CuCdScS3 in Cm; DFT (LDA) (remark: doubtful: it includes the strain energy of another functional's geometry); ΔE_f -1.02 eV per atom
SnPbAuCl7 in P1; DFT (PBEsol); ΔE_f -0.85 eV per atom
MgYLa2O in P4/mmm; SCAN; ΔE_f -1.34 eV per atom
TaBTe in R-3m; SevenNet-0 (machine-learned potential) (remark: doubtful: it includes the strain energy of another functional's geometry); ΔE_f -0.57 eV per atom
HgZn3Se3Te in Pmm2; DFT (PBEsol); ΔE_f -0.47 eV per atom
In4Al2PAs5 in P3m1; hybrid DFT (HSE06); ΔE_f -0.41 eV per atom
VWRhPt in Pmmm; GAM; ΔE_f -0.21 eV per atom
ZnSeSC2O6F6 in R3; SevenNet-0+D3(BJ) (machine-learned potential); ΔE_f -1.29 eV per atom